Calculated properties

glassy AlSiON (26.8 at.% Al, 15.8 at.% Si, 28.7 at.% O and 28.7 at.% N) | r2SCAN+rVV10 (remark: a learned potential made the glass) | electronic dielectric constant 3.46 | static dielectric constant 9.22